Simulation summary

Compound; Symmetry; System; Functional; Remark; Result
(112)-oriented Rh3Pt surface; I4/mmm, no. 139; -; r²SCAN; -; "adsorption energy of H by r2SCAN -0.628 eV; adsorption energy of CO by r2SCAN -2.11 eV; adsorption energy of H less that of CO by r2SCAN 1.48 eV"
(110)-oriented Heusler ScNi2Sn surface; Fm-3m, no. 225; slab: large; r²SCAN; -; "adsorption energy of H by r2SCAN -0.94 eV; adsorption energy of CO by r2SCAN -2.14 eV; adsorption energy of H less that of CO by r2SCAN 1.20 eV"
(110)-oriented NiPdSi2 surface; Pmc2_1, no. 26; -; r²SCAN; -; "adsorption energy of H by r2SCAN -0.68 eV; adsorption energy of S by r2SCAN -1.434 eV; adsorption energy of H less that of S by r2SCAN 0.76 eV"
(131)-oriented FeCoB surface; Fmmm, no. 69; -; r²SCAN; -; "adsorption energy of H by r2SCAN -0.64 eV; adsorption energy of CH3 by r2SCAN 0.35 eV; adsorption energy of H less that of CH3 by r2SCAN -0.99 eV"
alpha-pentatantalum trisilicide; -; -; r²SCAN; -; adsorption energy of H by r2SCAN -1.25 eV
(0001)-oriented Zr4Re3 surface; P6/mmm, no. 191; -; r²SCAN; -; adsorption energy of H by r2SCAN -0.93 eV
C15 LaNi2; Fd-3m, no. 227; -; r²SCAN; −0.92 eV on another face; adsorption energy of H by r2SCAN -0.58 eV
Hf2Zr2Al3; P6/mmm, no. 191; -; r²SCAN; −1.08 eV on another face; adsorption energy of H by r2SCAN -1.302 eV